{"formula": "cubic rubidium hexabromostannate", "xc": "HSE06", "theoretical E_g^dir [eV]": 2.24}
{"formula": "TbCu3Te3", "sg": "#148", "xc": "HSE06", "remark": "4f levels left out", "theoretical E_g^dir [eV]": 1.75, "theoretical E_gap with SO coupling [eV]": 0.97}
{"formula": "Cd2ZnO3", "sg": "Cmc21", "xc": "HSE06", "theoretical E_g^dir [eV]": 1.42, "theoretical density [g cm⁻³]": 6.38, "formation energy ΔE_cp relative to the most competing phases [meV/atom]": 14}
{"formula": "CdAl4P4Se", "sg": "#160", "xc": "HSE06", "theoretical E_g^dir [eV]": 3.14, "theoretical E_gap with SO coupling [eV]": 2.13}
{"formula": "olivine-type Mg2SiSe4", "xc": "HSE06", "theoretical E_g^dir [eV]": 3.06}
{"formula": "Cu2MgSnSe4", "sg": "I-42m", "xc": "HSE06", "theoretical E_g^dir [eV]": 0.98}
{"formula": "BiInO4", "sg": "#109", "xc": "HSE06", "theoretical E_g^dir [eV]": 0.59}
{"formula": "Mg3In2Se6", "sg": "#166", "xc": "r²SCANh", "theoretical E_g^dir [eV]": 1.71, "theoretical density [g cm⁻³]": 4.68, "formation energy ΔE_cp relative to the most competing phases [meV/atom]": 16}
{"formula": "Zn2GaPN4", "sg": "#82", "xc": "HSE06", "theoretical E_g^dir [eV]": 4.41, "theoretical density [g cm⁻³]": 5.62, "formation energy ΔE_cp relative to the most competing phases [meV/atom]": 15}
{"formula": "potassium metaphosphate (KPO3)", "sg": "#62", "xc": "HSE06", "theoretical E_g^dir [eV]": 6.80}
{"formula": "K2CuCl5", "sg": "#107", "xc": "HSE06", "theoretical E_g^dir [eV]": 1.23}
{"formula": "RaSi4O9", "sg": "#150", "xc": "HSE06", "theoretical E_g^dir [eV]": 6.26}